Simulation summary

Calculations on a C_O-Si_Zr pair in monoclinic zirconium(IV) oxide (charge +1, spin 1/2, on the O site with 4 Zr at a mean 2.21 Å, about C1 symmetry, nucleus: Zr with 7 O at 2.02 to 2.31 Å, 3.21 Å from the atom with the most spin) with PBEsol on HSE06 geometries (remark: this charge is never the stable one; the isotropic part lacks core polarization) yield an axial ⁹¹Zr hyperfine coupling b (A∥ = a + 2b) of -1.63 MHz.